[GGA-PBEsol] GaScO₃ (R32) (remark: doubtful): hole conductivity effective mass (directional harmonic mean) = 1.394 mₑ
[r²SCAN+rVV10] thallium(I) oxide (Tl₂O) (R-3m): hole conductivity effective mass (directional harmonic mean) = 0.203 mₑ
[LDA] zinc thiogallate (ZnGa₂S₄) (R-3m): hole conductivity effective mass (directional harmonic mean) = 0.804 mₑ
[PBEsol+D3(BJ)] ordered PbMg₂I₅.₅Br₀.₅ (Pm): hole conductivity effective mass (directional harmonic mean) = 0.928 mₑ, energy relative to the composition-weighted average of PbMg₂I₆ and PbMg₂Br₆ in their R3m forms = 1.655 meV atom⁻¹
[GGA-PBE] Ba2ZrSnO6 (Fm-3m) (remark: doubtful): hole conductivity effective mass (directional harmonic mean) = 1.237 mₑ
[GGA-PBE] Al₆As₄BiSb (C222): hole conductivity effective mass (directional harmonic mean) = 0.156 mₑ, energy relative to the composition-weighted average of Al₃As₂Bi and Al₃As₂Sb in their I-4m2 forms = 0.810 meV atom⁻¹
[GLLB-SC] ordered AlTe₀.₅Se₀.₅, nanosheet: hole conductivity effective mass (directional harmonic mean) = 0.256 mₑ
[TPSS] r-boron nitride, nanosheet, 5 layers: hole conductivity effective mass (directional harmonic mean) = 1.111 mₑ
[LDA] SnGe3O8 (C2/m): hole conductivity effective mass (directional harmonic mean) = 1.355 mₑ
[GGA-PBEsol] titanium orthosilicate (TiSiO₄) (Cmmm): hole conductivity effective mass (directional harmonic mean) = 1.905 mₑ
[GGA-PBEsol] SrBa₂Si₆N₂O₁₂ (P3): hole conductivity effective mass (directional harmonic mean) = 1.979 mₑ, energy relative to the composition-weighted average of Ba₃Si₆N₂O₁₂ and Sr₃Si₆N₂O₁₂ in their P-3 forms = 1.855 meV atom⁻¹
[PBEsol+D3] In₃Se₂S (Cm): hole conductivity effective mass (directional harmonic mean) = 0.122 mₑ
[r²SCAN+D3(BJ)] Bi₃SbTe₆ (Cm), nanosheet, 1 layer (remark: doubtful): hole conductivity effective mass (directional harmonic mean) = 0.535 mₑ
[GGA-PBE] In₂AgKSe₄ (I-4) (remark: doubtful): hole conductivity effective mass (directional harmonic mean) = 2.879 mₑ
[GGA-PBE] ordered Sc₀.₅In₀.₂₅Al₀.₂₅N (C2/m): hole conductivity effective mass (directional harmonic mean) = 0.661 mₑ, Hill shear modulus = 119.5 GPa, Young's modulus E in the Hill approximation = 298.4 GPa
[GGA-PBEsol] TlInBi2F8 (Cm): hole conductivity effective mass (directional harmonic mean) = 1.522 mₑ